Computed values

Crystal & System & Theory & Remark & ΔE$_B$(O 1s, initial state) with respect to the pristine-film O average [eV] & ΔE$_B$(O 1s, initial state) with respect to the same site in the defect-free cell [eV] \\
\hline
a-InGaZnO$_4$ model prepared by cooling at 3 K/ps & O atom (bonded to 1 Ga and 2 Zn; 3.45 Å from the defect) at an O vacancy holding two H (charge +2; as one H on metal and a hydroxyl; the missing O was bonded to 1 In, 1 Ga and 1 Zn; nearest metals In at 2.0 Å, Ga at 2.0 Å, Zn at 2.5 Å, Zn at 2.9 Å and Ga at 2.9 Å) & r2SCAN & not checked against measurements; a learned potential made the glass; without the cell's charged background, about 0.2 eV higher per unit of positive charge; with the core hole its sign may differ & -0.10 & -0.10 \\